amorphous SiO<sub>2</sub> with 4.1×10¹⁴ OH/cm², bis(1-dimethylamino-2-propoxo)nickel adsorbed on a full inhibitor layer of (dimethylamino)trimethylsilane (bound by SiMe3(NMe2) + H* → SiC3H9* + C2H7N; 2.8 per nm²), 1.45 nm² supercell / rev-vdW-DF2//r2SCAN+rVV10 (remark: not checked against measurements; crowded by its periodic images; one patch of a glass that a learned potential made; the slab has a lower form) / energy change on adsorption of the intact molecule (negative if bound): -0.56 eV
bare Ru(0001), reaction [C2H3O2]* + HfCp2Me2 → Me* + [C2H3O2]Hf(C5H5)2Me* (HfCp2Me2 = bis(cyclopentadienyl)dimethylhafnium) at a full inhibitor layer of acetic acid (bound by AcOH → C2H3O2* + ½ H2; 7.6 per nm²), less one molecule per cell,, 1.57 nm² cell / r2SCAN+rVV10 (remark: an unconfirmed saddle) / reacting Hf···O separation at the transition state: 2.14 Å / reacting Hf···C separation at the transition state: 2.89 Å / reacting C···Ru separation at the transition state: 3.29 Å
clean TiN(100), reaction Ru(EtCp)2 → C14H17Ru* + H* (by C-H scission, on the surface's metal atoms; Ru(EtCp)2 = bis(ethylcyclopentadienyl)ruthenium) at a full inhibitor layer of 1-octanethiol (bound by OctSH → C8H17S* + ½ H2; 5.6 per nm²), less one molecule per cell,, 1.78 nm² supercell / rev-vdW-DF2//r2SCAN+rVV10 (remark: not checked against measurements; from a constrained structure, not a true saddle; the reference layer relaxed to a lower form) / E<sub>TS</sub> − E(separated reactants): 2.79 eV / activation energy from the adsorbed state: 3.31 eV / ΔE<sub>TS</sub> = E<sub>TS</sub>(with inhibitor) − E<sub>TS</sub>(without inhibitor), best site on each surface: 2.31 eV
amorphous HfO2 with 6.7 OH per nm², reaction [C2H5O]* + Hf(NEtMe)4 → NEtMe* + [C2H5O]Hf(NEtMe)3 (Hf(NEtMe)4 = tetrakis(ethylmethylamido)hafnium) at a full inhibitor layer of ethanol (bound by EtOH + OH* → C2H5O* + H2O; 5.9 per nm²), 1.19 nm² cell, gas at 10 Pa / transition-state theory on ωB97M-V//r2SCAN+rVV10 (remark: not checked against measurements; crowded by its periodic images; from a constrained structure, not a true saddle; one patch of a glass that a learned potential made; with estimated vibrations) / Arrhenius activation energy of the surface reaction starting from the adsorbed state at 250 °C: 2.64 eV / log10(k/s⁻¹) from the adsorbed state at 250 °C: -16.1
pristine Cu(111), RuO4 adsorbed on a full inhibitor layer of 1-octanethiol (bound by OctSH → C8H17S* + ½ H2; 6.1 per nm²), less one molecule per cell,, in-plane cell area 1.48 nm², pressure of the gas 10 Pa / transition-state theory on r2SCAN+rVV10 (remark: not checked against measurements; with estimated vibrations) / common logarithm of the fraction of sites occupied by the intact molecule at equilibrium at 250 °C, disregarding reactions: 0.0
pristine W(110), tetrakis(dimethylamido)hafnium adsorbed on a full inhibitor layer of benzoic acid (bound by PhCOOH → C7H5O2* + ½ H2; 2.0 per nm²), 1.48 nm² supercell / optB88-vdW//r2SCAN+rVV10 (remark: not checked against measurements) / energy change on adsorption of the intact molecule (negative if bound): -1.06 eV
amorphous Al2O3 with 7.2 OH per nm², reaction O-H* + ZnEt2 → O-ZnEt* + C2H6 (ZnEt2 = diethylzinc) at a full inhibitor layer of aniline (bound by aniline + OH* → C6H6N* + H2O; 4.5 per nm²), less one molecule per cell,, 1.11 nm² cell, gas at 10 Pa / transition-state theory on r2SCAN+rVV10 (remark: not checked against measurements; crowded by its periodic images; one patch of a glass that a learned potential made; the slab has a lower form; with estimated vibrations) / log10 of the site-normalised net rate (s⁻¹) at 150 °C, parallel reactions not considered: -4.5 / log10 of the site-normalised net rate (s⁻¹) at 250 °C, parallel reactions not considered: -4.1 / log10 of the site-normalised net rate (s⁻¹) at 350 °C, parallel reactions not considered: -3.7
model native oxide of W: a-WO<sub>3</sub>, 4.1 OH nm⁻², reaction O-H* + Ru(EtCp)(dmpd) → O-Ru(EtCp)* + Hdmpd (Ru(EtCp)(dmpd) = (2,4-dimethylpentadienyl)(ethylcyclopentadienyl)ruthenium), in-plane cell area 1.46 nm², pressure of the gas 10 Pa / transition-state theory on optB88-vdW//r2SCAN+rVV10 (remark: r2SCAN+rVV10 missed its lab check on sticking probabilities; a lower path may exist; one patch of a glass that a learned potential made; the saddle may be that of another motion) / Arrhenius activation energy of the surface reaction starting from the adsorbed state at 250 °C: 0.17 eV / log10(k/s⁻¹) from the adsorbed state at 250 °C: 11.2 / log10(k_−1/s⁻¹) for the reverse step at 250 °C: 10.1 / log10 γ (γ = reaction probability per collision) at 250 °C: 0.0